Calculated properties

optB88-vdW gives kesterite-type Cu2MgSe4Sn an E_f of -0.50 eV atom⁻¹.